Calculated properties

Q: What does r2SCAN+rVV10 give for Ba8PdAu3 in R-3m, rhombohedral?
A: The net spin moment is 0.10 μ_B/atom.

Task: estimate the r²SCAN result for BiInRuO6 in P-31c, trigonal.
Answer: net spin moment 0.23 μ_B/atom

Task: estimate the r²SCAN result for Ta2NbV in P4/mmm, tetragonal.
Answer: net spin moment 0.00 μ_B/atom

Task: estimate the r²SCAN result for Rb4OsO4 in I4/m, tetragonal.
Answer: net spin moment 0.00 μ_B/atom

Task: estimate the r²SCAN result for Y10FeCd3 in P63/mmc, hexagonal.
Answer: net spin moment 0.00 μ_B/atom

Task: estimate the r2SCAN+U result for Tl3AgPu2O9 in P-3m1, trigonal.
Answer: net spin moment 0.00 μ_B/atom

Task: estimate the r2SCAN+U result for AcNiReO6 in P312, trigonal.
Answer: net spin moment 0.22 μ_B/atom

Q: What does r²SCAN give for V2CoSi in Ama2, orthorhombic?
A: The net spin moment is 0.23 μ_B/atom.

Task: estimate the r²SCAN result for NaSrCdF6 in P312, trigonal.
Answer: net spin moment 0.11 μ_B/atom

Q: What does r²SCAN give for V4N3 in I4/mmm, tetragonal?
A: The net spin moment is 0.00 μ_B/atom.

Task: estimate the r²SCAN result for Fe3N2 in Pbcm, orthorhombic.
Answer: net spin moment 0.00 μ_B/atom

Q: What does r2SCAN+U give for MnZrSnO6 in P42nm, tetragonal?
A: The net spin moment is 0.00 μ_B/atom.